r2SCAN run on AlCoIrTa (space group R3m, No. 160), Cd incorporated on the Al sublattice, 1/8 substitution (remark: doubtful) finished: net spin moment of the cell = 0.259 μB, largest spin moment on one atom = 1.678 μB
PBEsol run on LaY2Sc2 (space group P4/mbm) (remark: without LO-TO splitting) finished: top optical phonon = 232 cm-1
LDA run on Rb2NaMgF6 (space group I4/mmm), Ba substituting for Rb, 1 in 6 finished: density of states within about 0.4 eV of the Fermi level = 1.270 states/eV per atom
N12 run on Zr3AlN (space group Cmcm), S substituting for N, 1 in 6 finished: density of states within about 0.4 eV of the Fermi level = 0.581 states/eV per atom